We ran HSE on SrGaTaO5 in C2/c and found that its atomic volume is 14 Å^3/atom.
We ran r²SCAN on Pd2Ag5 in C2/c and found that its atomic volume is 17 Å^3/atom.